Computed values

- Al2 B1 Ga1 N4 (I-42m), -3% biaxial strain in the (001) plane, other dimensions held: r²SCAN mean distance to the closest neighbouring atom 1.691 Å, shortest N–neighbor distance in the first coordination shell 1.586 Å, maximum first-shell bond length around nitrogen 1.586 Å
- Ba1 O6 Sr1 Zn4 (C2/m): GGA-PBEsol direction-averaged optical dielectric constant 4.767, directionally averaged long-wavelength refractive index 2.183
- Ba2 Cd1 O6 Te1 (R-3), +2.4% biaxial strain in the (0001) plane: r²SCAN lowest zone-centre optic mode frequency (negative when imaginary) 79.70 1/cm, direction-averaged optical dielectric constant 4.175, directionally averaged long-wavelength refractive index 2.043
- As2 Bi2 Hg1 In1 (Pm): SOGGA mean density of states in a window of roughly ±0.2 eV centred on EF 0.413 states/eV per atom
- Sr3Hf2TiPt6 (Cmmm): GGA-PBEsol ΔHf -0.84 eV/atom
- Li2SiTeO6 (R3): SevenNet-0 (machine-learned potential) ΔHf -1.91 eV/atom
- Au2 Ba1 Pd3 (P6/mmm): GGA-PBEsol average volume per atom 19.8 Å^3/atom
- H1 I2 K1 (I4/mcm), -1.5% biaxial strain in the (001) plane: PBEsol+D3(BJ) ΔE vs. the undeformed cell 1.852 meV/atom, average in-plane normal stress (+ tensile, − compressive) -0.575 GPa
- Cs1 H1 S1 (P21/m): DD-RSH-CAM theoretical direct gap Eg,dir 6.021 eV
- Cu1 O1 (P42/mmc), -2.4% uniaxial strain along [100], other dimensions held: LDA mean density of states in a window of roughly ±0.2 eV centred on EF 0.559 states/eV per atom, average electron speed at the Fermi level 2.979 10⁵ m/s, ΔE vs. the undeformed cell 4.657 meV/atom, axial stress under uniaxial loading (tensile positive) -6.142 GPa
- Ge1 N2 P1 V4 (P-6m2): GGA-PBEsol ΔHf -0.97 eV/atom
- C3 Mo1 Nb1 V1 (Imm2): LDA (remark: doubtful: it includes the strain energy of another functional's geometry) ΔHf -0.33 eV/atom